Calculated properties

SevenNet-l3i5 (machine-learned potential) gives orthorhombic LaTeO [Cmce] (under biaxial strain of +0.5% in the (001) plane) an energy difference ΔE with respect to the unstrained lattice of 0.413 meV/atom and a half-trace of the in-plane stress tensor (compression negative) of 0.556 GPa. vdW-DF-C09 predicts that hexagonal LaTlSeTe [P-6m2] has a mean atomic volume of 33.9 A^3/atom.